PBE0-D3(BJ) on r2SCAN+rVV10 geometries predicts that the reaction Si-N + H2 → Si-H + H-N of one molecule with one Si-N bond in amorphous SiOCN with 11% H (modelled as Si40O40N18C10H14) (at one 1.73 Å bond picked as typical, with the attacked Si bonded to 2 O, 1 N and 1 C, and the leaving N to 3 Si at angles of 116° and 118° to the bond) (remark: the glass is a bond-switching model; the attacked bond doesn't fully break) has a computed gap of the cell at Γ (at the transition state) of 6.00 eV and a computed gap of the cell at Γ (in the product) of 6.35 eV.

PBE0-D3(BJ) on r2SCAN+rVV10 geometries gives the reaction Si-O + H2O → Si-OH + H-O of one molecule with one Si-O bond in amorphous Y2Si2O7 (at one 1.64 Å bond picked as typical, with the attacked Si bonded to 4 O, and the leaving O to 1 Si and 2 Y at angles of 97° and 124° to the bond) (remark: a learned potential made the glass; the highest of 2 saddles; a higher saddle may lie on the way) a computed gap of the cell at Γ (at the transition state) of 6.58 eV.

PBE0-D3(BJ) on r2SCAN+rVV10 geometries predicts that the reaction Si-Si + H2O → Si-OH + H-Si of one molecule with one Si-Si bond in amorphous SiOₓ with x = 1.5 (modelled as Si44O66) (at one 2.31 Å bond picked as typical, with the attacked Si bonded to 1 O and 3 Si, and the leaving Si to 3 O and 1 Si at angles of 105°, 111° and 116° to the bond) (remark: the glass is a bond-switching model) has a computed gap of the cell at Γ (before the molecule comes) of 4.58 eV, a computed gap of the cell at Γ (with the molecule beside it, before it reacts) of 4.61 eV, a computed gap of the cell at Γ (at the transition state) of 4.29 eV and a computed gap of the cell at Γ (in the product) of 4.48 eV.

r2SCAN+rVV10 predicts that the reaction Hf-O + H2 → Hf-H + H-O of one molecule with one Hf-O bond in amorphous-phase HfO2 (at one 1.91 Å bond picked for a low product, with the attacked Hf bonded to 6 O, and the leaving O to 2 Hf at an angle of 140° to the bond) (remark: a learned potential made the glass; the attacked bond doesn't fully break) has a computed gap of the cell at Γ (at the transition state) of 3.97 eV and a computed gap of the cell at Γ (in the product) of 4.08 eV.

PBE0-D3(BJ) on r2SCAN+rVV10 geometries predicts that the reaction As-As + H2O → As-OH + H-As of one molecule with one As-As bond in amorphous-phase As2Se3 (at one 2.57 Å bond picked for a low transition state and for a low product, with the attacked As bonded to 2 Se and 1 As, and the leaving As to 2 Se and 1 As at angles of 97° and 98° to the bond) (remark: a learned potential made the glass) has a computed gap of the cell at Γ (before the molecule comes) of 2.62 eV, a computed gap of the cell at Γ (with the molecule beside it, before it reacts) of 2.56 eV and a computed gap of the cell at Γ (in the product) of 2.63 eV.

r2SCAN+rVV10 gives the reaction Si-O + NH3 → Si-NH2 + H-O of one molecule with one Si-O bond in Si40O70 model of amorphous SiOₓ with x = 1.75 (at one 1.63 Å bond picked as typical, with the attacked Si bonded to 3 O and 1 Si, and the leaving O to 2 Si at an angle of 144° to the bond) (remark: the glass is a bond-switching model) a computed gap of the cell at Γ (before the molecule comes) of 5.02 eV, a computed gap of the cell at Γ (with the molecule beside it, before it reacts) of 5.02 eV, a computed gap of the cell at Γ (at the transition state) of 4.94 eV and a computed gap of the cell at Γ (in the product) of 5.09 eV.

PBE0-D3(BJ) on r2SCAN+rVV10 geometries predicts that the reaction Si-O + HF → Si-F + H-O of one molecule with one Si-O bond in amorphous SiO2 with one OH group to six Si (modelled as Si36O75H6) (at one 1.62 Å bond picked as typical, with the attacked Si bonded to 4 O, and the leaving O to 2 Si at an angle of 131° to the bond) (remark: the glass is a bond-switching model) has a computed gap of the cell at Γ (before the molecule comes) of 8.18 eV and a computed gap of the cell at Γ (with the molecule beside it, before it reacts) of 8.23 eV.

PBE0-D3(BJ) on r2SCAN+rVV10 geometries gives the reaction P-O + NH3 → P-NH2 + H-O of one molecule with one P-O bond in BPSG with an atomic ratio B:P:Si = 3:2:14 (modeled as Si28B6P4O75) (at one 1.56 Å bond picked for a low transition state, with the attacked P bonded to 4 O, and the leaving O to 1 B and 1 P at an angle of 110° to the bond) (remark: the glass is a bond-switching model) a computed gap of the cell at Γ (before the molecule comes) of 7.63 eV, a computed gap of the cell at Γ (with the molecule beside it, before it reacts) of 7.25 eV and a computed gap of the cell at Γ (in the product) of 7.43 eV.

PBE0-D3(BJ) on r2SCAN+rVV10 geometries predicts that the reaction Ga-O + H2O → Ga-OH + H-O of one molecule with one Ga-O bond in amorphous-phase Ga2O3 (at one 1.93 Å bond picked for a low transition state, with the attacked Ga bonded to 4 O, and the leaving O to 3 Ga at angles of 93° and 137° to the bond) (remark: a learned potential made the glass; the molecule falls apart with no barrier) has a computed gap of the cell at Γ (in the product) of 4.43 eV.

PBE0-D3(BJ) on r2SCAN+rVV10 geometries gives the reaction Si-O + H2O → Si-OH + H-O of one molecule with one Si-O bond in amorphous-phase ZrSiO4 (at one 1.62 Å bond picked for a low product, with the attacked Si bonded to 4 O, and the leaving O to 1 Si and 2 Zr at angles of 90° and 171° to the bond) (remark: a learned potential made the glass; the attacked bond doesn't fully break) a computed gap of the cell at Γ (in the product) of 6.21 eV.

PBE0-D3(BJ) on r2SCAN+rVV10 geometries predicts that the reaction Si-N + HF → Si-F + H-N of one molecule with one Si-N bond in amorphous-phase Si4O5N2 (at one 1.73 Å bond picked as typical, with the attacked Si bonded to 2 O and 2 N, and the leaving N to 3 Si at angles of 131° and 131° to the bond) (remark: a learned potential made the glass; the highest of 2 saddles; the attacked bond doesn't fully break; a higher saddle may lie on the way) has a computed gap of the cell at Γ (at the transition state) of 5.85 eV.

r2SCAN+rVV10 predicts that the reaction Si-O + H2O → Si-OH + H-O of one molecule with one Si-O bond in amorphous-phase La2Si2O7 (at one 1.61 Å bond picked for a low transition state, with the attacked Si bonded to 4 O, and the leaving O to 1 Si and 2 La at angles of 115° and 144° to the bond) (remark: a learned potential made the glass; the highest of 2 saddles; the attacked bond doesn't fully break) has a computed gap of the cell at Γ (at the transition state) of 4.56 eV.

PBE0-D3(BJ) on r2SCAN+rVV10 geometries gives the reaction Si-C + NH3 → Si-NH2 + H-C of one molecule with one Si-C bond in non-crystalline SiCN hydrogenated to 21 at.% H (cell formula Si46N32C26H28) (at one 1.9 Å bond picked as typical, with the attacked Si bonded to 2 N and 2 C, and the leaving C to 2 H and 2 Si at angles of 107°, 110° and 112° to the bond) (remark: the glass is a bond-switching model; this glass's gap and easiest reactions may be those of defects; the highest of 2 saddles; a higher saddle may lie on the way) a computed gap of the cell at Γ (at the transition state) of 2.78 eV.

r2SCAN+rVV10 predicts that the reaction Al-O + CH3OH → Al-OCH3 + H-O of one molecule with one Al-O bond in amorphous-phase Al2O3 (at one 1.73 Å bond picked for a low transition state, with the attacked Al bonded to 4 O, and the leaving O to 3 Al at angles of 127° and 134° to the bond) (remark: a learned potential made the glass) has a computed gap of the cell at Γ (before the molecule comes) of 4.36 eV and a computed gap of the cell at Γ (with the molecule beside it, before it reacts) of 4.42 eV.

PBE0-D3(BJ) on r2SCAN+rVV10 geometries gives the reaction Al-N + H2O → Al-OH + H-N of one molecule with one Al-N bond in amorphous-phase Al3O3N (at one 1.87 Å bond picked for a low transition state, with the attacked Al bonded to 3 O and 1 N, and the leaving N to 4 Al at angles of 87°, 116° and 129° to the bond) (remark: a learned potential made the glass; the attacked bond doesn't fully break) a computed gap of the cell at Γ (at the transition state) of 5.58 eV and a computed gap of the cell at Γ (in the product) of 5.58 eV.

PBE0-D3(BJ) on r2SCAN+rVV10 geometries predicts that the reaction Si-O + H2O → Si-OH + H-O of one molecule with one Si-O bond in OSG network (SiCOH) of composition Si32C16O48H32 whose bridging units are 25% CH2 (at one 1.63 Å bond picked for a low transition state, with the attacked Si bonded to 3 O and 1 C, and the leaving O to 2 Si at an angle of 138° to the bond) (remark: the glass is a bond-switching model) has a computed gap of the cell at Γ (before the molecule comes) of 7.13 eV, a computed gap of the cell at Γ (with the molecule beside it, before it reacts) of 7.12 eV and a computed gap of the cell at Γ (in the product) of 7.09 eV.

PBE0-D3(BJ) on r2SCAN+rVV10 geometries predicts that the reaction Si-H + H2 → Si-H + H2 of one molecule with one Si-H bond in non-crystalline SiCN hydrogenated to 39 at.% H (cell formula Si36N22C28H54) (at one 1.49 Å bond picked for a low transition state, with the attacked Si bonded to 1 H, 2 N and 1 C, and the leaving H to 1 Si) (remark: the glass is a bond-switching model) has a computed gap of the cell at Γ (before the molecule comes) of 5.49 eV, a computed gap of the cell at Γ (with the molecule beside it, before it reacts) of 5.59 eV, a computed gap of the cell at Γ (at the transition state) of 4.18 eV and a computed gap of the cell at Γ (in the product) of 5.49 eV.

PBE0-D3(BJ) on r2SCAN+rVV10 geometries predicts that the reaction Si-O + HF → Si-F + H-O of one molecule with one Si-O bond in carbon-doped oxide (SiCOH) with two CH3 for every three Si (amorphous Si27C18O45H54 model) (at one 1.61 Å bond picked as typical, with the attacked Si bonded to 4 O, and the leaving O to 2 Si at an angle of 145° to the bond) (remark: the glass is a bond-switching model; the highest of 2 saddles) has a computed gap of the cell at Γ (at the transition state) of 7.96 eV.

PBE0-D3(BJ) on r2SCAN+rVV10 geometries predicts that the reaction Si-O + HBr → Si-Br + H-O of one molecule with one Si-O bond in organosilicate glass (SiCOH) with one methyl group to each Si (modelled as Si22C22O33H66) (at one 1.63 Å bond picked as typical, with the attacked Si bonded to 3 O and 1 C, and the leaving O to 2 Si at an angle of 130° to the bond) (remark: the glass is a bond-switching model) has a computed gap of the cell at Γ (before the molecule comes) of 7.65 eV, a computed gap of the cell at Γ (with the molecule beside it, before it reacts) of 7.64 eV, a computed gap of the cell at Γ (at the transition state) of 6.90 eV and a computed gap of the cell at Γ (in the product) of 7.64 eV.

PBE0-D3(BJ) on r2SCAN+rVV10 geometries predicts that the reaction La-O + HF → La-F + H-O of one molecule with one La-O bond in amorphous-phase La2O3 (at one 2.46 Å bond picked as typical, with the attacked La bonded to 7 O, and the leaving O to 4 La at angles of 104°, 106° and 135° to the bond) (remark: a learned potential made the glass; the molecule falls apart with no barrier) has a computed gap of the cell at Γ (in the product) of 5.65 eV.

PBE0-D3(BJ) on r2SCAN+rVV10 geometries gives the reaction Si-O + HF → Si-F + H-O of one molecule with one Si-O bond in borosilicate glass (BSG) with 4 B atoms per 15 Si atoms (Si30B8O72 cell) (at one 1.63 Å bond picked as typical, with the attacked Si bonded to 4 O, and the leaving O to 2 Si at an angle of 126° to the bond) (remark: the glass is a bond-switching model) a computed gap of the cell at Γ (before the molecule comes) of 8.24 eV, a computed gap of the cell at Γ (with the molecule beside it, before it reacts) of 8.22 eV and a computed gap of the cell at Γ (in the product) of 8.23 eV.

r2SCAN+rVV10 gives the reaction Hf-O + HCl → Hf-Cl + H-O of one molecule with one Hf-O bond in amorphous HfSiO4 (at one 2.11 Å bond picked as typical, with the attacked Hf bonded to 6 O, and the leaving O to 1 Si and 2 Hf at angles of 92° and 135° to the bond) (remark: a learned potential made the glass) a computed gap of the cell at Γ (before the molecule comes) of 4.64 eV and a computed gap of the cell at Γ (with the molecule beside it, before it reacts) of 4.52 eV.

PBE0-D3(BJ) on r2SCAN+rVV10 geometries gives the reaction P-O + HF → P-F + H-O of one molecule with one P-O bond in P-doped silica glass (PSG, atomic P/Si = 1/8, Si32P4O74 supercell) (at one 1.59 Å bond picked for a low product, with the attacked P bonded to 4 O, and the leaving O to 2 P at an angle of 132° to the bond) (remark: the glass is a bond-switching model; the highest of 2 saddles; the H passes by way of another atom; a higher saddle may lie on the way) a computed gap of the cell at Γ (at the transition state) of 7.01 eV.

r2SCAN+rVV10 predicts that the reaction Al-O + NH3 → Al-NH2 + H-O of one molecule with one Al-O bond in amorphous-phase HfAl2O5 (at one 1.82 Å bond picked as typical, with the attacked Al bonded to 5 O, and the leaving O to 3 Al at angles of 98° and 132° to the bond) (remark: a learned potential made the glass) has a computed gap of the cell at Γ (before the molecule comes) of 4.63 eV and a computed gap of the cell at Γ (with the molecule beside it, before it reacts) of 4.41 eV.